## otherwise H-terminated Si(110), band of the Si-H stretch of SiH bonded to three Si (3 modes per cell) at the reacting site after the step BH3(g) → BH2* + H* (at two bonded surface atoms (bare Si and bare Si)), lateral cell size 1.3 nm²
rev-vdW-DF2 results
remark: the product may have lower forms
mean length of the stretching bonds: 1.505 Å

## α-cristobalite SiO2(101) with 4.9 single silanols per nm², band of the C-H stretch of CH bonded to two C and Hf (8 modes per cell) at the reacting site after the step O-H* + Hf(MeCp)2Me(OMe) → O-Hf(MeCp)2(OMe)* + CH4, 1.6 nm² cell
r2SCAN+rVV10 results
remark: the product may have lower forms
mean length of the stretching bonds: 1.081 Å
Cartesian force constant between the bond's two atoms (along the bond): 33.6 eV/Å²